Simulation summary

amorphous InGaZnO4 capped with amorphous Al2O3, added F atom (bonded to 2 Al at 1.85 to 2.01 Å with an angle of 152°; 4.9 Å into the amorphous Al2O3 from the interface) at an O vacancy with added 2 F (charge 0; 2.4 Å into the amorphous Al2O3 from the interface) in a stack by hybrid DFT (HSE06) (remark: one small model of the interface) => intrinsic-atomic-orbital (IAO) charge of F (ground state) -0.52 e